| crystal | space group | case | theory | remark | result |
|---|---|---|---|---|---|
| HfTaTi₂Si₄ | Pmmm, orthorhombic | - | DFT-r2SCAN | - | D(E) averaged from about 0.2 eV below to about 0.2 eV above E_F 0.521 states/eV per atom |
| GaBP₂ | P4̄m2, tetragonal | - | GW (G0W0 from PBEsol) | - | computed lowest direct band-gap energy E_dir 1.382 eV |
| MoRu | P6̄m2, hexagonal | - | DFT-PBEsol | - | D(E) averaged from about 0.2 eV below to about 0.2 eV above E_F 0.892 states/eV per atom; avg. Fermi velocity v_F 5.115 10⁵ m/s |
| Sn₂GeSiO₈ | C2/m, monoclinic | - | DFT-PBEsol | - | hole eff. mass (directional harmonic avg.) 1.360 m_0 |
| CoNiAl₂ | Imm2, orthorhombic | - | MACE-MPA-0 (machine-learned potential) | - | volume 11.8 Å3/atom |
| Al₃AsSb₂ | P3m1, trigonal | - | DFT (LDA) | - | electron band mass 0.08 m_0 |
| TiTaO₄ | Pmn2₁, orthorhombic | +2% (100) biaxial strain, out-of-plane dimension fixed | DFT-PBE | - | magnetization M 0.10 Bohr magnetons per atom |
| CoNiTi₂O₆ | R3, rhombohedral | under uniaxial strain of +1.2% in the [0001] direction | DFT-r2SCAN | not the ground state | average transverse strain -0.282 % |